FeGa$_2$S$_4$ (space group I$\bar{4}$2m, No. 121) was studied in DFT-r2SCAN, where its upper limit of the phonon spectrum equals 392 cm-1, its highest zone-centre LO frequency equals 392 cm-1, its average phonon wavenumber equals 228 cm-1, its Debye temperature from the mean phonon frequency equals 438 K, its maximum phonon gap width Δω$_{max}$ equals 32 cm-1 and its energy of zero-point lattice vibrations equals 42.5 meV/atom.